1. Pb(001)/Ti-terminated 211 MAX-structured Ti<sub>2</sub>AlC(0001) interface: r2SCAN+rVV10 work of separation (WoS) 2.58 J m-2, interfacial work of adhesion (bounded above by 2γ of the metal) 0.93 J m-2, wetting angle θ 0 °, equilibrium interfacial distance d<sub>0</sub> 2.37 Å
2. InGaSb<sub>2</sub>(100) [zincblende (110)]/AgCd<sub>2</sub>GaS<sub>4</sub>(100) interface: r2SCAN+rVV10 work of interfacial separation 0.49 J m-2, shortest nearest-neighbour distance across the interface 2.38 Å, interface dipole potential step ΔV -0.47 eV
3. Cu(111)/olivine-structured Mg<sub>2</sub>SiO<sub>4</sub>(100) interface: r2SCAN+rVV10 (remark: this method failed a lab check: a work of adhesion's change between two substrates) work of separation (WoS) 0.84 J m-2, interfacial work of adhesion (bounded above by 2γ of the metal) 0.84 J m-2, wetting angle θ 123 °
4. TiN(100)/Sc<sub>3</sub>InN(100) interface: r2SCAN+rVV10 work of interfacial separation 1.51 J m-2, shortest nearest-neighbour distance across the interface 2.32 Å, ΔΦ (TiN relative to Sc<sub>3</sub>InN) -0.58 eV